First-principles data

1. scandium niobium silicide ScNbSi₂ (Pmn2₁): optB88-vdW enthalpy of formation -0.68 eV per atom